Computed values

Task: estimate the r2SCAN meta-GGA result for Ga3BN4 (space group Cm).
Answer: average electron effective mass 0.29 m_0

Task: estimate the HSE06 with spin-orbit coupling where it matters result for α-NaFeO2-type KBiSe2.
Answer: average electron effective mass 0.24 m_0

Task: estimate the HSE06 with spin-orbit coupling where it matters, over all directions result for GeSbS (space group P222_1, No. 17) (carriers: electrons).
Answer: average electron effective mass 0.60 m_0

Task: estimate the HSE06 with spin-orbit coupling where it matters, over all directions result for ordered Ga0.5Al0.5GeSi2Te (space group R-3m, No. 166).
Answer: average electron effective mass 0.37 m_0

Q: What does r2SCAN, without spin-orbit coupling, over all directions give for Cd2ZnS3 (space group Imm2, No. 44)?
A: The average electron effective mass is 0.18 m_0.

Q: What does HSE06 with spin-orbit coupling where it matters, over all directions give for TlScSe2 (space group R-3m)?
A: The average electron effective mass is 0.86 m_0.

Task: estimate the HSE06 with spin-orbit coupling where it matters, over all directions result for Li4LuMgP3 (space group R3m, No. 160).
Answer: average electron effective mass 0.46 m_0

Task: estimate the HSE06 with spin-orbit coupling where it matters result for HgGeF6 (space group R-3, No. 148).
Answer: average electron effective mass 0.57 m_0